Simulation summary

gaseous TaH2, name: tantalum dihydride | ωB97X-D3(BJ) (remark: a ground state's spin is unsure) | zero-point energy correction 0.258 eV
gaseous InCl2I⁻, doublet, anion of: dichloroiodoindium | ωB97X-D3(BJ) | zero-point energy correction 0.062 eV
gaseous SiF3(NEt2), name: (diethylamino)trifluorosilane | ωB97X-D3(BJ) | zero-point energy correction 4.095 eV
gaseous GeMe(CF3), name: methyl(trifluoromethyl)germanium | ωB97X-D3(BJ) | zero-point energy correction 1.343 eV
gaseous ZnH(OtBu), name: (tert-butoxo)hydridozinc | ωB97X-D3(BJ) | zero-point energy correction 3.602 eV
gaseous NbBr2, name: niobium dibromide | ωB97X-D3(BJ) | zero-point energy correction 0.036 eV
gaseous GeCl2(NH2), name: amidodichlorogermanium | ωB97X-D3(BJ) | zero-point energy correction 0.771 eV | lowest harmonic frequency 126 1/cm | max. harmonic vib. freq. 3667 1/cm
gaseous IrF(CO)2⁺, doublet, cation of: dicarbonylfluoroiridium | ωB97X-D3(BJ) | zero-point energy correction 0.524 eV | lowest harmonic frequency 71 1/cm | max. harmonic vib. freq. 2311 1/cm
gaseous Nb(NH2)3, name: triamidoniobium | ωB97X-D3(BJ) | zero-point energy correction 2.019 eV
gaseous SnCl(OMe)⁺, doublet, cation of: chloro(methoxo)tin | ωB97X-D3(BJ) | zero-point energy correction 1.066 eV | lowest harmonic frequency 46 1/cm | max. harmonic vib. freq. 3160 1/cm
gaseous GaMe2(NHtBu)⁻, doublet, anion of: (tert-butylamido)dimethylgallium | ωB97X-D3(BJ) (remark: the ion is at best metastable) | zero-point energy correction 5.659 eV
gaseous GeMeCl2, name: dichloro(methyl)germanium | ωB97X-D3(BJ) | zero-point energy correction 1.068 eV | lowest harmonic frequency 123 1/cm | max. harmonic vib. freq. 3190 1/cm
gaseous TaOF3⁺, doublet, cation of: trifluorooxotantalum | ωB97X-D3(BJ) | zero-point energy correction 0.241 eV | lowest harmonic frequency 33 1/cm | max. harmonic vib. freq. 801 1/cm
gaseous PtI2⁺, doublet, cation of: platinum diiodide | ωB97X-D3(BJ) (remark: the ion may have a lower form) | zero-point energy correction 0.034 eV
gaseous Se(iPr), name: isopropylselenium | ωB97X-D3(BJ) | zero-point energy correction 2.557 eV
gaseous WO(NMe2)2⁺, doublet, cation of: bis(dimethylamido)oxotungsten | ωB97X-D3(BJ) | zero-point energy correction 4.612 eV